DFT results

Calculations on CoNbSe4 [P-6m2, #187] (-0.5% biaxial strain in the (0001) plane) with vdW-DF-C09 yield a density of states within about 0.2 eV of the Fermi level of 0.771 states/eV per atom, an energy relative to the unstrained cell of 0.460 meV/atom and a mean in-plane stress, positive in tension of -0.994 GPa.